Simulation summary

1. O_i near the SiO2/GaN(1-100) interface, 0.5 Å into the amorphous SiO2 from interface 1, bonded to 2 Si at charge 0, bonded to 2 Si at charge -2: HSE06 (remark: one site in one model; one charge is only metastable; the defect moves or rebonds away from this site; this method missed its lab check) energy of the 0/-1 transition level relative to the valence-band edge of GaN 3.36 eV, trap depth below the GaN conduction band edge, 0/-1 transition -0.15 eV, 0/-1 trap level above the valence band edge of amorphous SiO2 4.33 eV, trap depth below the conduction band of amorphous SiO2, 0/-1 transition 3.14 eV
2. HfI4 adsorbate on the Si termination of HfSi(210) (axis convention b < c < a): detailed balance with unit sticking on optB88-vdW//rev-vdW-DF2 (remark: the same calculation in rev-vdW-DF2 missed its lab check on binding energies) log10 of the desorption rate constant in s⁻¹ at 200 °C -17.6, log10 of the desorption rate constant in s⁻¹ at 300 °C -11.5, log10 of the desorption rate constant in s⁻¹ at 400 °C -7.2
3. O at a subsurface interstitial site of Si-terminated PtSi(011), axes b < a < c, the most weakly bound atom of an adsorbed layer of 5.1 O atoms/nm² (4 per cell), with the others left on the surface, most stable site up to 2.37 Å deep: rev-vdW-DF2 (remark: the layer reconstructs the surface, and other reconstructions may be lower; a whole plane shifted sideways, so it may depend on the slab's size; metastable, as a structure with a displaced host atom lies over 1 eV lower) height h of O above the top atoms of the bare surface -2.48 Å, distance from the oxygen atom to its nearest silicon neighbor 1.71 Å, d(O–O) to the nearest other atom of the adlayer 4.43 Å, QTAIM charge of O -1.53 e
4. cubic C (Fd-3m, cubic), Li on a lattice site, net spin 2 μB at charge +1 and 3 μB at charge 0: r2SCAN (remark: the spin is unsure; such energies were too low in their lab check) vertical optical emission energy, conduction band to defect, charge +1 before capture 3.46 eV, vertical defect-to-conduction-band transition energy, initial charge 0 4.05 eV, vertical emission energy for radiative capture of a hole by the defect in charge state 0 0.31 eV, vertical hole photoionization energy of the defect in charge state +1 0.90 eV
5. SiO2 on Si(001) (model 3), Si atom (bonded to 2 O at 1.62 to 1.65 Å and 2 Si at 2.31 to 2.32 Å; bonded to the added O; 2.5 Å into the Si from the interface) at a regular Si-Si bond with added O (charge 0; 1.5 Å into the Si from the interface) in a stack: PBEsol ΔSCF on HSE06 geometries (remark: atoms' shifts narrowly missed their lab check; one small model of the interface; the frozen core made Si's shifts 12% too large in test molecules) Si 2p core-level shift relative to the same atom in the defect-free structure 0.87 eV, initial-state Si 2p binding energy shift relative to the same atom in the defect-free structure 0.57 eV, final-state contribution to the Si 2p core-level shift relative to the same atom without the defect 0.30 eV
6. OZn, defect pair of an O vacancy and Ag incorporated on the Zn sublattice, charge 0, spin 1/2, about Cs symmetry, nucleus: Zn with 3 O at 1.93 to 1.94 Å, 2.79 Å from the atom with the most spin: HSE06 (remark: this charge is never the stable one) zinc-67 nuclear quadrupole coupling constant (NQCC) 39.3 MHz, ηQ 0.06, Voronoi atomic spin population ρ 0.126 electrons, PAW-sphere s spin population of the atom 0.012 electrons, p-orbital spin population in the atom's PAW sphere 0.025 electrons, atomic d spin population ρd (PAW sphere) 0.010 electrons
7. SiO2 (amorphous) with 2.1 × 10¹⁴ OSiMe3/cm² and 2.1 × 10¹⁴ OH/cm², etch step (*O)3Si(OSi(CH3)3) + H2O(g) → (*O)2Si(OH)(OSi(CH3)3) + *OH (H2O breaking the Si-O back bond), at the Si that starts bonded to O at 1.59, O at 1.61, O at 1.65 and O at 1.65 Å, whose 1.65 Å bond breaks, 1.45 nm² cell: HSE06-D3(BJ)//r²SCAN+rVV10 (remark: one patch of a glass that a learned potential made; one site of one small amorphous model) calculated E_gap (thin slab, incl. surface states, before reaction) 6.50 eV, vacuum-aligned HOMO level of the starting slab -7.68 eV, E_LUMO − E_vac of the slab before reaction -1.18 eV, calculated electronic gap of the thin slab model at the TS geometry, counting surface states 6.41 eV, calculated electronic band gap of the product-adsorbed thin slab, with surface states included 6.45 eV
8. beta-Ga2O3, Se incorporated on the O sublattice, on the O site with 3 Ga neighbours at a mean 1.91 Å, net spin 0 μB at charge +2 and 1 μB at charge +1: r2SCAN (remark: a lower electronic state was found; one charge is never the lowest (negative U); one vibration describes it poorly; from an extrapolated curve; such barriers missed their lab check, and real ones can be far lower) electron capture barrier Eb (classical, CCD, initial charge state q = +2) 0.00 eV, Marcus-theory energy barrier to electron capture, initial charge +2 0.01 eV
9. monoclinic HfO2 (P21/c), Si on Hf's site next to Ti on Hf's site, charge +1, spin 1/2, about C1 symmetry: r²SCAN on HSE06 geometries (remark: a lower, rearranged state exists) net spin magnetization summed over all Hf sites -0.02 electrons, net spin magnetization summed over all O sites 1.03 electrons, net spin magnetization summed over all Si sites -0.01 electrons, net spin magnetization summed over all Ti sites 0.00 electrons
10. interstitial O near the monoclinic HfO2(001)/amorphous SiO2 interface, 5.2 Å into the amorphous SiO2 from interface 2, bonded to 1 O + 2 Si at charge +1, bonded to 2 Si at charge -2: TASK (remark: one site in one model; the same calculation in HSE06 missed its lab check) effective correlation energy U for defect charge q = 0 2.70 eV
11. non-crystalline In–Ga–Zn oxide with [In]:[Ga]:[Zn] = 10:1:1, In atom (neighbours O at 2.08, 2.10, 2.17, 2.18, 2.26 and 2.27 Å; nearest metal Zn at 3.01 Å; 2.6 Å from the defect) at interstitial H (charge +1; as a hydroxyl; nearest metals In at 2.6 Å, In at 2.6 Å, Zn at 2.7 Å, In at 2.8 Å and In at 3.3 Å): HSE06 ΔSCF on r²SCAN geometries (remark: not checked against measurements; a learned potential made the glass; without the cell's charged background, about 0.2 eV higher per unit of positive charge) In 3d core-level shift (CLS) from the mean In binding energy in the pristine film -0.26 eV
12. HfZrO4 (Pc), La on Zr's site next to N on O's site, polar orthorhombic phase, Hf and Zr in alternate (001) planes, charge +1, spin 1/2, on the O site with 2 Hf and 2 Zr at a mean 2.19 Å, about C1 symmetry, nucleus: O with 2 Zr at 2.01 to 2.24 Å and 1 Hf at 2.10 Å, 2.63 Å from the atom with the most spin: DD-PBE0 on HSE06 geometries a_iso(¹⁷O) -5.66 MHz, axial component of the ¹⁷O hyperfine tensor, (A∥ − A_iso)/2 -4.39 MHz, eQV_zz/h at the ¹⁷O nucleus 1.69 MHz, Voronoi atomic spin population ρ 0.026 electrons
13. Pd at the Σ13 (431)[-111] symmetric tilt grain boundary in fcc Cu, substituting for Cu 2.4 Å from the boundary plane, one solute atom per 0.98 nm²: r2SCAN (remark: this method missed its lab check) dopant or impurity segregation energy, bulk Cu substitutional site as zero (negative if trapped) -0.07 eV
14. adsorbate-free AlN(10-10), ordered monolayer of the phosphonic acid C11H25O3P (R-PO(OH)2 → RPO3H* + H*, R = undecyl, H* on a surface anion), 2.59 molecules per nm², 2 per cell: rev-vdW-DF2 (remark: not checked against measurements; protons moved, so the layer isn't quite the equation's product) ΔE_rxn per molecule (vs uncoated surface + gas, negative if favourable) -7.11 eV, SAM formation energy per area vs the unfunctionalized surface and gas-phase precursor (favorable when negative) -18.4 eV/nm²
15. rutile GeO2 (P4_2/mnm, tetragonal), migration of the Au interstitial, path: the lowest for long-range travel along one line, charge +1: HSE06 (remark: not checked against measurements) Em 0.40 eV, migration volume (positive if pressure raises the barrier) -2.0 Å3, dE_m/dε for in-plane biaxial strain, (001) plane (ε > 0 in tension) -32 meV/%, min. dE_m/dε over orientations (uniaxial stress ∥ [100], tensile ε > 0) -21 meV/%, upper limit over orientations of the slope of hopping barrier versus tensile strain, uniaxial loading along [100] 4 meV/%
16. monoclinic ZrO2 (P21/c), C on O's site next to Nb on Zr's site, charge -2, spin 1/2, on the O site with 4 Zr at a mean 2.21 Å, about C1 symmetry, nucleus: Nb with 1 C at 2.02 Å and 6 O at 2.10 to 2.33 Å, part of the defect and with the most spin: PBEsol on HSE06 geometries (remark: not checked against measurements; the sign means little, as η is near 1) nuclear quadrupole coupling constant for niobium-93 100 MHz
17. amorphous Al2O3 with 7.2 OH per nm², C atom (bonded to 2 H, N and C) of intact adsorbed EtNH2, coverage 0.90 per nm²: r²SCAN ΔSCF on r²SCAN+rVV10 geometries (remark: one small patch, and a learned potential made the glass; the surface is metastable, as it has a lower form) EB(C 1s) (adsorbate-free surface E_vac = 0, calibrated to one experimental line) 291.71 eV
18. first intermediate in the aqueous cleavage of the Al-N bond of Al(OH)2(H2O)-NHAl(OH)2(H2O) (a cluster model of AlN) by two HF, 3 further explicit waters, etchant at 1 mol/L, its parts already together, a path on which the metal first binds the new group; at this point: with the bond whole and a new group other than water on the metal: B3LYP-D4/C-PCM angle of the new bond relative to the bond to the leaving group 94 °
19. added nitrogen atom in amorphous W2C, in one cell, at the highest saddle of the easiest endless path, with nearby atoms W 1.88, W 1.96, W 2.15, W 2.16 Å away, without zero-point energy: RPBE on rescaled r²SCAN geometries (remark: not checked against measurements; the chain of hops may not join up in DFT; for H in metallic glasses such barriers are mostly above the measured ones; a learned potential made the glass) activation energy for permeation per atom relative to N2 gas 1.76 eV
20. amorphous ternary oxide containing indium and gallium in a mole ratio of 3 to 1, O atom (bonded to 3 In at 2.04 to 2.15 Å) (the higher in coupling of 2 such), defect-free, quenched sample 6: LAK on r²SCAN geometries (remark: such values missed their lab check; a learned potential made the glass) ¹⁷O quadrupolar coupling constant C_Q 5.35 MHz
21. cubic AsB, Ni at an interstitial site, neutral: PBEsol (partly with r²SCAN force constants) + T-matrix (remark: not checked against measurements) lowest resonance frequency in phonon scattering from the phase shifts, including broad resonances 2.0 THz
22. Mo((CH3)3CN)2Cl2 adsorbed on Mo(110) precovered with 9.1 CO per nm², 1.75 nm² cell: rev-vdW-DF2 (remark: the surface itself rearranges; the layer rearranges into a higher form than its reference, and a lower one may exist; it may split as it lands; a ligand has nearly left the adsorbed molecule) longest C-N bond length in the adsorbate 1.50 Å, longest Mo-Cl bond length in the adsorbate 2.98 Å
23. amorphous ternary oxide containing gallium and zinc in a mole ratio of 5 to 1, O atom (bonded to 3 Ga; 3.32 Å from the defect) at an O vacancy (charge 0; the missing O was bonded to 2 Ga and 1 Zn; nearest metals Zn at 1.6 Å, Ga at 1.7 Å, Ga at 1.7 Å, Ga at 3.2 Å and Ga at 3.7 Å): r2SCAN (remark: not checked against measurements; a learned potential made the glass; with the core hole its sign may differ) initial-state O 1s core-level binding energy shift relative to the O average in the defect-free film 0.33 eV, initial-state contribution to the O 1s binding energy shift, referenced to the same atom with no defect present 0.04 eV
24. zinc-blende BN, B self-interstitial, net spin 0 μB at charge +3 and 1 μB at charge +2: DD-r²SCAN (remark: one charge is never the lowest (negative U); such values missed their lab check) relaxation energy in charge state +3, from the equilibrium geometry of charge state +2 2.27 eV